SrI2 (space group P-3m1), (01-13) surface by r2SCAN+rVV10 → E_surf 0.19 J m-2